Simulation summary

Formula & Case & Functional & Remark & Result \\
\hline
Ag + Hf system (two neutral atoms in free space) & lowest electronic state found, the interaction energy over the bare nuclei's repulsion & scalar-relativistic r²SCAN & not checked against measurements & interatomic screening function at 0.4 Å separation 0.0625; interatomic screening function at 0.45 Å separation 0.0487; interatomic screening function at 0.5 Å separation 0.0380; interatomic screening function at 0.6 Å separation 0.0244; interatomic screening function at 0.7 Å separation 0.0162; interatomic screening function at 0.8 Å separation 0.0108 \\
Rh + Xe system (two neutral atoms in free space) & lowest electronic state found, the interaction energy over the bare nuclei's repulsion & scalar-relativistic r²SCAN & not checked against measurements & interatomic screening function at 0.8 Å separation 0.0154; interatomic screening function at 0.9 Å separation 0.0110; interatomic screening function at 1 Å separation 0.00789; interatomic screening function at 1.1 Å separation 0.00556; interatomic screening function at 1.2 Å separation 0.00390; interatomic screening function at 1.3 Å separation 0.00274 \\
N + Bi system (two neutral atoms in free space) & lowest electronic state found, the interaction energy over the bare nuclei's repulsion & scalar-relativistic r²SCAN & not checked against measurements; lacks spin-orbit coupling, which matters here & interatomic screening function at 1.4 Å separation 0.00136; interatomic screening function at 1.5 Å separation 0.000546; interatomic screening function at 1.6 Å separation 6.88e-06; interatomic screening function at 1.8 Å separation -0.000515; interatomic screening function at 2 Å separation -0.000616 \\
C + Rb system (two neutral atoms in free space) & lowest electronic state found, the interaction energy over the bare nuclei's repulsion & scalar-relativistic r²SCAN & not checked against measurements & interatomic screening function at 0.125 Å separation 0.408; interatomic screening function at 0.15 Å separation 0.353; interatomic screening function at 0.2 Å separation 0.272; interatomic screening function at 0.25 Å separation 0.219; interatomic screening function at 0.3 Å separation 0.180; interatomic screening function at 0.35 Å separation 0.145 \\
C + Mg system (two neutral atoms in free space) & lowest electronic state found, the interaction energy over the bare nuclei's repulsion & scalar-relativistic r²SCAN & not checked against measurements & interatomic screening function at 0.07 Å separation 0.635; interatomic screening function at 0.1 Å separation 0.540; interatomic screening function at 0.125 Å separation 0.474; interatomic screening function at 0.15 Å separation 0.419; interatomic screening function at 0.2 Å separation 0.338; interatomic screening function at 0.25 Å separation 0.281 \\
Te + Bi system (two neutral atoms in free space) & lowest electronic state found, the interaction energy over the bare nuclei's repulsion & scalar-relativistic r²SCAN & not checked against measurements; lacks spin-orbit coupling, which matters here & interatomic screening function at 1.2 Å separation 0.00313; interatomic screening function at 1.3 Å separation 0.00224; interatomic screening function at 1.4 Å separation 0.00162; interatomic screening function at 1.5 Å separation 0.00117; interatomic screening function at 1.6 Å separation 0.000829; interatomic screening function at 1.8 Å separation 0.000385 \\
an isolated pair of neutral Pd and Re atoms & lowest electronic state found, the interaction energy over the bare nuclei's repulsion & scalar-relativistic r²SCAN & not checked against measurements; lacks spin-orbit coupling, which matters here & interatomic screening function at 1.1 Å separation 0.00328; interatomic screening function at 1.2 Å separation 0.00219; interatomic screening function at 1.3 Å separation 0.00145; interatomic screening function at 1.4 Å separation 0.000949; interatomic screening function at 1.5 Å separation 0.000614; interatomic screening function at 1.6 Å separation 0.000384 \\
Pd + Tl system (two neutral atoms in free space) & lowest electronic state found, the interaction energy over the bare nuclei's repulsion & scalar-relativistic r²SCAN & not checked against measurements; lacks spin-orbit coupling, which matters here & interatomic screening function at 1.1 Å separation 0.00408; interatomic screening function at 1.2 Å separation 0.00290; interatomic screening function at 1.3 Å separation 0.00206; interatomic screening function at 1.4 Å separation 0.00144; interatomic screening function at 1.5 Å separation 0.000976; interatomic screening function at 1.6 Å separation 0.000641 \\
Al + Pd system (two neutral atoms in free space) & lowest electronic state found, the interaction energy over the bare nuclei's repulsion & scalar-relativistic r²SCAN & not checked against measurements & interatomic screening function at 0.5 Å separation 0.0658; interatomic screening function at 0.6 Å separation 0.0449; interatomic screening function at 0.7 Å separation 0.0317; interatomic screening function at 0.8 Å separation 0.0227; interatomic screening function at 0.9 Å separation 0.0162; interatomic screening function at 1 Å separation 0.0112 \\
an isolated pair of neutral Si and Ti atoms & lowest electronic state found, the interaction energy over the bare nuclei's repulsion & scalar-relativistic r²SCAN & not checked against measurements & interatomic screening function at 0.15 Å separation 0.362; interatomic screening function at 0.2 Å separation 0.276; interatomic screening function at 0.25 Å separation 0.219; interatomic screening function at 0.3 Å separation 0.180; interatomic screening function at 0.35 Å separation 0.144; interatomic screening function at 0.4 Å separation 0.115 \\
Ne + Ba system (two neutral atoms in free space) & lowest electronic state found, the interaction energy over the bare nuclei's repulsion & scalar-relativistic r²SCAN & not checked against measurements & interatomic screening function at 2 Å separation 0.000555; interatomic screening function at 2.2 Å separation 0.000281; interatomic screening function at 2.4 Å separation 0.000147; interatomic screening function at 2.6 Å separation 8.59e-05; interatomic screening function at 2.8 Å separation 5.94e-05; interatomic screening function at 3 Å separation 4.74e-05 \\
S + Ba system (two neutral atoms in free space) & lowest electronic state found, the interaction energy over the bare nuclei's repulsion & scalar-relativistic r²SCAN & not checked against measurements & interatomic screening function at 0.25 Å separation 0.179; interatomic screening function at 0.3 Å separation 0.142; interatomic screening function at 0.35 Å separation 0.112; interatomic screening function at 0.4 Å separation 0.0894; interatomic screening function at 0.45 Å separation 0.0731; interatomic screening function at 0.5 Å separation 0.0609 \\
Kr + Re system (two neutral atoms in free space) & lowest electronic state found, the interaction energy over the bare nuclei's repulsion & scalar-relativistic r²SCAN & not checked against measurements; lacks spin-orbit coupling, which matters here & interatomic screening function at 1.1 Å separation 0.00408; interatomic screening function at 1.2 Å separation 0.00290; interatomic screening function at 1.3 Å separation 0.00209; interatomic screening function at 1.4 Å separation 0.00149; interatomic screening function at 1.5 Å separation 0.00107; interatomic screening function at 1.6 Å separation 0.000769 \\
V + Sb system (two neutral atoms in free space) & lowest electronic state found, the interaction energy over the bare nuclei's repulsion & scalar-relativistic r²SCAN & not checked against measurements & interatomic screening function at 0.25 Å separation 0.175; interatomic screening function at 0.3 Å separation 0.135; interatomic screening function at 0.35 Å separation 0.106; interatomic screening function at 0.4 Å separation 0.0852; interatomic screening function at 0.45 Å separation 0.0696; interatomic screening function at 0.5 Å separation 0.0573 \\
Ni + Bi system (two neutral atoms in free space) & lowest electronic state found, the interaction energy over the bare nuclei's repulsion & scalar-relativistic r²SCAN & not checked against measurements; lacks spin-orbit coupling, which matters here & interatomic screening function at 1.6 Å separation 0.000537; interatomic screening function at 1.8 Å separation 0.000157; interatomic screening function at 2 Å separation -1.95e-05; interatomic screening function at 2.2 Å separation -0.000108 \\
Cd + Lu system (two neutral atoms in free space) & lowest electronic state found, the interaction energy over the bare nuclei's repulsion & scalar-relativistic r²SCAN & not checked against measurements & interatomic screening function at 0.4 Å separation 0.0624; interatomic screening function at 0.45 Å separation 0.0485; interatomic screening function at 0.5 Å separation 0.0379; interatomic screening function at 0.6 Å separation 0.0243; interatomic screening function at 0.7 Å separation 0.0162; interatomic screening function at 0.8 Å separation 0.0108 \\